First-principles data

We ran r2SCAN+rVV10 shifted to the HSE06 gap on cubic Cl6Cs2ErNa [Fm-3m] and found that its direct absorption edge (α = 10 μm⁻¹) is 7.05 eV, its direct-transition absorption coefficient α(589 nm) is 0.00 per μm and its η_max of an ideal 0.5 μm thick solar cell (direct transitions only) is 0.0 %.

When langbeinite-type Ba2O12Si3Zr2 is calculated with r2SCAN shifted to the HSE06 gap, the direct absorption edge (α = 10 μm⁻¹) is 6.57 eV, the direct-transition absorption coefficient α(589 nm) is 0.00 per μm and the η_max of an ideal 0.5 μm thick solar cell (direct transitions only) is 0.0 %.

We ran r2SCAN shifted to the HSE06 gap on Rb2PbHgF6 [Fm-3m] and found that its direct absorption edge (α = 10 μm⁻¹) is 4.17 eV, its direct-transition absorption coefficient α(589 nm) is 0.00 per μm and its η_max of an ideal 0.5 μm thick solar cell (direct transitions only) is 0.0 %.

We ran r2SCAN shifted to the HSE06 gap on La2Pu2O7 [Fd-3m] and found that its direct absorption edge (α = 10 μm⁻¹) is 3.53 eV, its direct-transition absorption coefficient α(589 nm) is 0.00 per μm and its η_max of an ideal 0.5 μm thick solar cell (direct transitions only) is 3.7 %.

We ran r2SCAN+U shifted to the HSE06 gap on cubic F12Mn3SrTl4 [Im-3m] and found that its direct absorption edge (α = 10 μm⁻¹) is 5.95 eV, its direct-transition absorption coefficient α(589 nm) is 0.00 per μm and its η_max of an ideal 0.5 μm thick solar cell (direct transitions only) is 0.0 %.

When fluorite CaF2 is calculated with r2SCAN shifted to the HSE06 gap, the direct absorption edge (α = 10 μm⁻¹) is 10.21 eV, the direct-transition absorption coefficient α(589 nm) is 0.00 per μm and the η_max of an ideal 0.5 μm thick solar cell (direct transitions only) is 0.0 %.

We ran r2SCAN+U+rVV10 shifted to the HSE06 gap on cubic Br6Cs2MnV [Fm-3m] and found that its direct absorption edge (α = 10 μm⁻¹) is 4.96 eV, its direct-transition absorption coefficient α(589 nm) is 0.00 per μm and its η_max of an ideal 0.5 μm thick solar cell (direct transitions only) is 0.2 %.

We ran r2SCAN+U shifted to the HSE06 gap on cubic Cs2F6FeTl [Fm-3m] and found that its direct absorption edge (α = 10 μm⁻¹) is 4.94 eV, its direct-transition absorption coefficient α(589 nm) is 0.00 per μm and its η_max of an ideal 0.5 μm thick solar cell (direct transitions only) is 0.0 %.